DFT results

DFT (r2SCAN) run on Fe2Mn (space group Immm) (remark: not the ground state) finished: average DOS within approximately ±0.2 eV of the Fermi level = 0.704 states/eV per atom, average band velocity magnitude at E_F = 3.921 10⁵ m/s, spin polarisation in the vicinity of the Fermi level = -58.40 %, maximum atom-resolved spin moment = 3.619 Bohr magnetons
r2SCAN+SOC run on LiMnAu2 (space group Fm-3m) finished: average DOS within approximately ±0.2 eV of the Fermi level = 0.373 states/eV per atom, maximum atom-resolved spin moment = 4.132 Bohr magnetons, largest orbital moment magnitude on any atom = 0.026 Bohr magnetons
r2SCAN+rVV10 run on Ti2CoNiSi4 (space group Pm) finished: average DOS within approximately ±0.2 eV of the Fermi level = 0.387 states/eV per atom
BEEF-vdW run on Mn2FeAs (space group F-43m), +3% (110) biaxial strain, out-of-plane dimension fixed (remark: doubtful) finished: average DOS within approximately ±0.2 eV of the Fermi level = 0.719 states/eV per atom, average band velocity magnitude at E_F = 1.724 10⁵ m/s, spin polarisation in the vicinity of the Fermi level = 97.02 %, maximum atom-resolved spin moment = 2.776 Bohr magnetons
PBEsol+SOC run on CoCu5 (space group Cmmm), at 5 GPa finished: average DOS within approximately ±0.2 eV of the Fermi level = 0.829 states/eV per atom, maximum atom-resolved spin moment = 1.163 Bohr magnetons, largest orbital moment magnitude on any atom = 0.106 Bohr magnetons
rMS-RPBEl run on Ca3Ag2Al (space group P4/mmm) finished: average DOS within approximately ±0.2 eV of the Fermi level = 0.640 states/eV per atom
DFT (LDA) run on Sr3Zn4Si2 (space group C2/m) finished: average DOS within approximately ±0.2 eV of the Fermi level = 0.488 states/eV per atom
DFT (r2SCAN) run on Zr2HfPdSi4 (space group Pm), uniaxial strain ∥ [100]: +3.6%, transverse dimensions constant finished: average DOS within approximately ±0.2 eV of the Fermi level = 0.501 states/eV per atom, elastic strain energy = 14.89 meV per atom, σ_uniaxial (tensile > 0) = 7.229 GPa
DFT (r2SCAN) run on Ta2Ag (space group Fmmm) finished: average DOS within approximately ±0.2 eV of the Fermi level = 0.629 states/eV per atom, average band velocity magnitude at E_F = 4.663 10⁵ m/s, Voigt–Reuss–Hill shear modulus = 57.23 GPa, VRH-averaged elastic modulus E = 154.2 GPa, VRH Poisson's ratio = 0.347, v_L (polycrystal) = 4.082 km s⁻¹
DFT-PBEsol run on NbWO4 (space group Cmmm) finished: average DOS within approximately ±0.2 eV of the Fermi level = 0.473 states/eV per atom
BEEF-vdW run on In2AlAsSb2 (space group F222), under uniaxial strain of +3% in the [001] direction finished: average DOS within approximately ±0.2 eV of the Fermi level = 0.417 states/eV per atom
PBEsol+SOC run on LiMn3C (space group Pm-3m) finished: average DOS within approximately ±0.2 eV of the Fermi level = 0.730 states/eV per atom, maximum atom-resolved spin moment = 2.016 Bohr magnetons, largest orbital moment magnitude on any atom = 0.035 Bohr magnetons